r2SCAN+rVV10 gives a 5-atom Nb cluster adsorbed on Si(111) whose top Si atoms each carry one CH<sub>3</sub> (lowest form found, unreacted with the surface) (remark: this method missed its lab check; rests on an intact structure that is metastable against reacting with the surface) an energy per atom relative to the bulk metal of 3.15 eV, an average energy per atom needed to remove all atoms of the cluster from the surface to vacuum as free atoms of 3.61 eV and a fragmentation energy into adsorbed clusters of 3 and 2 atoms of 5.55 eV. DFT (PBEsol) predicts that tungsten cluster (n = 3) on a bare monoclinic-phase WO<sub>3</sub>(001) substrate (lowest form found, unreacted with the surface) (remark: the same calculation in r2SCAN+rVV10 missed its lab check; may include a change of the surface itself; an atom lies within the surface; rests on an intact structure that is metastable against reacting with the surface; the flat form may be barely stable, or a saddle; the flat form isn't level) has an energy per atom relative to the bulk metal of 2.06 eV and an average energy per atom needed to remove all atoms of the cluster from the surface to vacuum as free atoms of 7.09 eV. DFT (PBEsol) predicts that a 5-atom Au cluster on TiN(111) capped by 1 ML F occupying the N sites of the following layer (lowest form found, unreacted with the surface) (remark: the same calculation in r2SCAN+rVV10 missed its lab check; a larger cell may hold a lower, longer shape; an idealized termination) has an energy per atom relative to the bulk metal of 1.73 eV and an average energy per atom needed to remove all atoms of the cluster from the surface to vacuum as free atoms of 2.00 eV.